Calculated properties

When InGaBi2(110) surface in C2/m (4.3 Å slab) is calculated with HSE12s, the mean density of states in a window of roughly ±0.2 eV centred on EF is 0.227 states/eV per atom.